Computed values

## baddeleyite (zirconium dioxide), vanadium on the Zr site, charge 0, spin 1/2, about C1 symmetry, nucleus: Zr with 7 O at 2.07 to 2.28 Å, 3.31 Å from the atom with the most spin
PBEsol on HSE06 geometries results
remark: not checked against measurements
quadrupole coupling eQVzz/h of ⁹¹Zr: -29.4 MHz